crystal & case & method & remark & result \\
\hline
amorphous In-Ga-Zn oxide (In:Ga:Zn = 3:1:2) & O atom (bonded to 2 In and 1 Ga at 1.82 to 2.12 Å), defect-free, quenched sample 1 & DFT-r2SCAN & such values missed their lab check; a learned potential made the glass & ¹⁷O C_Q 5.38 MHz; EFG asymmetry parameter η 0.51 \\
α-cristobalite SiO2(101) with 4.9 single silanols per nm² & O atom (in ClH2OSi; bonded to H and Si; accepting an H bond from O, donating an H bond to O) of the adsorbed product of the step O-SiHCl2* + H2O → O-SiHCl(OH)* + HCl (earlier: SiHCl3 binds at O-H and loses Cl as HCl), coverage 0.61 per nm² & PBEsol ΔSCF on r2SCAN+rVV10 geometries & its lab check passed, but had no case like this; the product may have lower forms & O 1s XPS peak position on a binding-energy scale zeroed at the adsorbate-free surface's vacuum level and calibrated with one measured line 538.44 eV; O 1s core-level shift with respect to the substrate line 0.49 eV \\
3C-SiC (space group F-43m) with 0.926% of the C atoms replaced by Te (4.5×10²⁰ cm⁻³) & periodic array of neutral dopants, at the undoped r2SCAN lattice, no spin-orbit coupling & DFT-r2SCAN & the same calculation in HSE06 missed its lab check & m*$_{opt}$ (undoped host, rigid bands, same electron concentration) 0.350 m₀; unscreened plasma energy of the undoped host in the rigid-band approximation at the same electron concentration 1.88 eV \\
amorphous gallium zinc oxide with an atomic Ga:Zn ratio of 1:2 & O atom (bonded to 2 Ga and 2 Zn at 1.89 to 2.12 Å), defect-free, quenched sample 1 & r2SCAN with semicore states & such values missed their lab check; a learned potential made the glass & ¹⁷O C_Q 1.17 MHz \\
Si & complex formed by an interstitial O atom and substitutional S, charge +2, atom: O with 2 Si at 1.60 to 1.64 Å, part of the defect & HSE06 ΔSCF on r2SCAN geometries & such values missed their lab check; one k-point can split like atoms by about 0.3 eV & ΔE$_{B}$(O 1s) relative to O_i (q = 0) 1.04 eV \\
F/a-Al$_{2}$O$_{3}$ at 7.2 F atoms nm⁻² & surface F atom (bonded to Al; 0.3 Å above the adsorbate-free surface's top heavy atom) beside intact adsorbed EtSH, coverage 0.90 per nm² & HSE06 ΔSCF on r2SCAN+rVV10 geometries & its lab check passed, but had no case like this; one small patch, and a learned potential made the glass; the surface is metastable, as it has a lower form; a bond of the surface opens & F 1s XPS peak position on a binding-energy scale zeroed at the adsorbate-free surface's vacuum level and calibrated with one measured line 691.27 eV \\
t-HfO$_{2}$ & As atom occupying an O lattice site & r2SCAN with HSE06 band edges & the host's gap may be too narrow; this method missed its lab check & charge-state transition level (5+/+) referenced to the VBM 3.29 eV; charge-state transition level (5+/+) under the CBM 3.07 eV; charge-state transition level (+/-) referenced to the VBM 3.56 eV; charge-state transition level (+/-) under the CBM 2.80 eV \\
clean Mo(110) surface & surface Mo atom (bonded to 10 Mo, and to O of the adsorbate; 0.1 Å above the adsorbate-free surface's top heavy atom; one of 2 alike) beside reacted AlMe2(OiPr) (split into C4H10AlO (on Mo) and CH3 (on Mo)), coverage 0.89 per nm² & PBEsol ΔSCF on r2SCAN+rVV10 geometries & its lab check passed, but had no case like this; other products may be lower & Mo 3d5/2 binding energy (referenced to the Fermi level, calibrated to one measured line) 227.82 eV; Mo 3d5/2 core-level shift with respect to the substrate line -0.08 eV \\